{"formula": "adsorbed layer of H atoms on Rh(100)", "case": "1.16 nm² surface supercell", "xc": "rev-vdW-DF2", "work function (7.7 per nm²) [eV]": 5.62, "mean Bader charge per adsorbate (7.7 per nm²) [e]": -0.14, "work function (10.3 per nm²) [eV]": 5.69, "mean Bader charge per adsorbate (10.3 per nm²) [e]": -0.14, "work function (13.8 per nm²) [eV]": 5.87, "mean Bader charge per adsorbate (13.8 per nm²) [e]": -0.12}